Calculated properties

According to r²SCAN+U, TlFe3F9 [Amm2, #38] has a mean atoms-in-molecules (AIM) basin volume for Tl of 32.8 Å^3, a mean atoms-in-molecules (AIM) basin volume for Fe of 8.1 Å^3 and a mean atoms-in-molecules (AIM) basin volume for F of 15.1 Å^3.